Within DFT (r2SCAN), Sr2RhCu3Sn4 (P-4m2) is found to have a calculated E_gap of 0.00 eV.
Within DFT (r2SCAN), Hf4C3 (R-3m) is found to have a Bader volume averaged over Hf sites of 14.4 Å3 and a Bader volume averaged over C sites of 14.0 Å3.
Within r2SCAN shifted to the HSE06 gap, Na2Li2PaS4 (C2/m) is found to have a calculated absorption threshold measured from the band-gap energy of 0.33 eV, a direct optical absorption onset E_onset at 10 μm⁻¹ of 4.92 eV, an absorption coefficient at 589 nm from direct transitions of 0.00 per μm and an ideal solar cell efficiency η (thickness L = 0.5 μm, direct absorption) of 8.4 %.
LaPaPt2Ge2 (P-3m1) was studied in DFT (r2SCAN), where its R at λ = 450 nm equals 45 %, its R at λ = 550 nm equals 42 %, its R at λ = 633 nm equals 44 % and its R at λ = 650 nm equals 45 %.